Calculated properties

PBEsol predicts that the Co_Si substitution at the CSL Σ5 (310)[001] symmetric tilt boundary in CaF2-structured NiSi₂ (areal solute density 1/0.92 nm⁻²) (remark: not checked against measurements) has a solute segregation energy to the energetically preferred site from a substitutional site in bulk NiSi₂ (negative if bound) of -0.04 eV.

r²SCAN predicts that As substituting for Si at the coincidence interface of Si-terminated NiSi2(111) with Ta-terminated WC-type TaN(0001) (substituting for Si 2.6 Å from the interface plane, one solute atom per 0.88 nm², matched at 7:12 surface cells, rotated by 10.9°, TaN strained by -1% and -1%) (remark: not checked against measurements; an idealized interface, with no sites tried inside the TaN) has an energy change on moving the solute from a substitutional site in bulk NiSi₂ to the segregation site of -0.12 eV.